DFT results

Crystal, System, Functional, Remark, Result
antiparallel bilayer of CdI2-type ZnBr2 on ZrS2 midway between AbC AcB and AbC BaC stacking, "site letters run upward, cations lowercase and anions uppercase, layers constrained to equal in-plane lattice constants", rev-vdW-DF2, not checked against measurements; sensitive to the choice of valence shells, ΔE vs. AbC AcB stacking 16.83 meV per unit cell; interlayer separation measured between the facing planes of atoms 3.219 Å
SnS2-supported ZrSSe layer (Se-Zr-S bottom to top) in the registry halfway between AbC AcB and AbC BaC, "site letters run upward, cations lowercase and anions uppercase, layers constrained to equal in-plane lattice constants", rev-vdW-DF2, not checked against measurements; sensitive to the choice of valence shells, ΔE vs. AbC AcB stacking 10.23 meV per unit cell; interlayer separation measured between the facing planes of atoms 3.110 Å
SnS2-supported SnSSe layer (S-Sn-Se bottom to top) in the registry halfway between AbC AcB and AbC BaC, "site letters run upward, cations lowercase and anions uppercase, layers constrained to equal in-plane lattice constants", optB86b-vdW, not checked against measurements; sensitive to the choice of valence shells, ΔE vs. AbC AcB stacking 18.08 meV per unit cell; interlayer separation measured between the facing planes of atoms 3.062 Å
antiparallel bilayer CdBr2 with the upper layer slid 5/12 of the unit cell's long diagonal away from AbC CbA stacking, "sites lettered from the bottom, anions in capitals, AbC AcB is at 1/3", r2SCAN+rVV10, not checked against measurements, "ΔE vs. AbC AcB stacking 7.90 meV per unit cell; interlayer separation measured between the facing planes of atoms 3.257 Å; out-of-plane potential difference (top minus bottom, in vacuum) -2.7 mV"
"PtSSe/PtSe2 heterobilayer (top/bottom) in AbC/BaC stacking, upper layer Se-Pt-S bottom to top", "site letters run upward, cations lowercase and anions uppercase, layers constrained to equal in-plane lattice constants", r2SCAN+rVV10, not checked against measurements, "ΔE vs. AbC AcB stacking -1.36 meV per unit cell; interlayer separation measured between the facing planes of atoms 3.032 Å; out-of-plane potential difference (top minus bottom, in vacuum) -787.4 mV; rigid-layer shear mode frequency 16.7 cm^-1; interlayer breathing frequency ωLB in the rigid-layer model 25.2 cm^-1; transferred electron density Δn (bottom layer → top layer) 2.00 ×10¹² cm⁻²"
an antiparallel bilayer of MgBr2 in AbC CbA stacking, "sites lettered from the bottom, anions in capitals", optB86b-vdW, not checked against measurements; sensitive to the choice of valence shells, ΔE vs. AbC AcB stacking 55.48 meV per unit cell; interlayer separation measured between the facing planes of atoms 3.810 Å
"ZrSSe/SnSe2 heterobilayer (top/bottom) in AbC/BaC stacking, upper layer S-Zr-Se bottom to top", "site letters run upward, cations lowercase and anions uppercase, layers constrained to equal in-plane lattice constants", HSE06-D3(BJ) on r2SCAN+rVV10 geometries, "not checked against measurements; sensitive to the layer spacing, which this method didn't relax", ΔE vs. AbC AcB stacking -16.11 meV per unit cell
bilayer CdCl2 in the antiparallel AbC CbA configuration, "stacking sequence read from the bottom up, capital letters denote anions", HSE06-D3(BJ) on r2SCAN+rVV10 geometries, "not checked against measurements; sensitive to the layer spacing, which this method didn't relax", ΔE vs. AbC AcB stacking 68.00 meV per unit cell
a bilayer of HfSSe (S-Hf-Se from the bottom) in AbC BaC stacking, "sites lettered from the bottom, anions in capitals", optB86b-vdW, not checked against measurements; sensitive to the choice of valence shells, ΔE vs. AbC AcB stacking -3.94 meV per unit cell; interlayer separation measured between the facing planes of atoms 3.077 Å
antiparallel bilayer of CdI2-type ZnBr2 on SnS2 midway between AbC AcB and AbC BaC stacking, "site letters run upward, cations lowercase and anions uppercase, layers constrained to equal in-plane lattice constants", r2SCAN+rVV10, not checked against measurements, "ΔE vs. AbC AcB stacking 12.98 meV per unit cell; interlayer separation measured between the facing planes of atoms 3.310 Å; out-of-plane potential difference (top minus bottom, in vacuum) 78.6 mV"
antiparallel bilayer of CdI2-type ZnBr2 midway between AbC AcB and AbC BaC stacking, "stacking sequence read from the bottom up, capital letters denote anions", rev-vdW-DF2, not checked against measurements; sensitive to the choice of valence shells, ΔE vs. AbC AcB stacking 11.23 meV per unit cell; interlayer separation measured between the facing planes of atoms 3.359 Å
a bilayer of ZrSSe (Se-Zr-S from the bottom) on ZrSe2 midway between AbC AcB and AbC BaC stacking, "sites lettered from the bottom, anions in capitals, strained to a common lattice", LDA, "not checked against measurements; rough, as the gap is nearly or fully closed", "ΔE vs. AbC AcB stacking 14.87 meV per unit cell; interlayer separation measured between the facing planes of atoms 3.007 Å; out-of-plane potential difference (top minus bottom, in vacuum) 72.6 mV"
ZrS2-supported ZrSSe layer (S-Zr-Se bottom to top) in AbC CbA registry, "site letters run upward, cations lowercase and anions uppercase, layers constrained to equal in-plane lattice constants", LDA, not checked against measurements, "ΔE vs. AbC AcB stacking 44.03 meV per unit cell; interlayer separation measured between the facing planes of atoms 3.296 Å; out-of-plane potential difference (top minus bottom, in vacuum) -49.1 mV"